Fe8Al5ZnGe2 [Amm2] (close pair) was studied in MACE-MPA-0 (machine-learned potential) (remark: doubtful: it relaxed to a cell whose proportions differ from the given one's by over 8%), where its pairwise interaction energy ΔE$_{int}$ (positive = repulsive) equals -0.163 eV.